Calculated properties

* TaMn5Al4 (space group P4/mmm): PBEsol magnetic moment per atom 0.73 μ_B/atom
* Tl<sub>2</sub>MnBr<sub>6</sub> (space group Fm-3m): vdW-DF-cx magnetic moment per atom 0.33 μ_B/atom
* V5W4Ru, (101) film, about 9 Å thick ({510} on the underlying cubic axes), with Cr for the outermost V: r2SCAN magnetic moment per atom 0.07 μ_B/atom
* Mn<sub>6</sub>BSiGe (space group P-6): SOGGA magnetic moment per atom 0.80 μ_B/atom
* (110) Hf<sub>3</sub>TaFe<sub>4</sub> surface (space group P4/mmm), 6.5 Å slab: PBEsol magnetic moment per atom 0.18 μ_B/atom
* (001) TlFeBr<sub>4</sub> surface (space group Pnna), 15.2 Å slab: LDA (remark: not the ground state) magnetic moment per atom 0.83 μ_B/atom
* Cs2MoOF5 (space group I4mm): HSEsol magnetic moment per atom 0.11 μ_B/atom
* (010) HfVO<sub>4</sub> surface (space group P2/c), 10.2 Å slab: PBEsol magnetic moment per atom 0.17 μ_B/atom
* LiAg3Ru2O6 (space group C2/m), (010) surface, 4.4 Å film: r²SCAN+rVV10 magnetic moment per atom 0.17 μ_B/atom
* (010) Co<sub>3</sub>PdNi<sub>6</sub> surface (space group P2<sub>1</sub>/m), 5.2 Å slab: HISS magnetic moment per atom 1.22 μ_B/atom
* RuIr2Co, (100) film, about 8 Å thick ({110} on the underlying tetragonal axes): HSE06 magnetic moment per atom 1.02 μ_B/atom
* CePd2In (space group P6_3/mmc): PBEsol magnetic moment per atom 0.14 μ_B/atom